First-principles data

Compound	Symmetry	Case	Theory	Remark	Formation energy [eV]
LiC (lithium carbide)	Immm, orthorhombic	neutral vacancy on the lithium sublattice, under -1.2% of biaxial strain in the (001) plane, 32-atom cell, Li-rich	PBE	doubtful: it includes the strain energy of another functional's geometry	4.14